Computed values

ωB97X-D3(BJ) run on gaseous Sn(OtBu)⁺, singlet, cation of: (tert-butoxo)tin finished: zero-point energy = 3.425 eV
LDA on r2SCAN+rVV10 geometries run on a free-standing (111) film of 5 cation layers cut from polar orthorhombic (Pca21) Hf0.5Zr0.5O2, polar axis c, Hf and Zr in alternate planes, at +1.5% biaxial strain, bare (remark: not checked against measurements; includes the effect of the field from its faces' net charge) finished: excess energy per surface area (mean of both faces, relative to the equally strained crystal) = 1.586 J/m², energy relative to the bulk monoclinic (P21/c) phase without strain = 542.2 meV per cation